Calculated properties

According to MGGAC, a RhZr₃N(110) slab in Cmcm, No. 63 (9.4 Å thin film) has a density of states within about 0.2 eV of the Fermi energy of 0.816 states/eV per atom.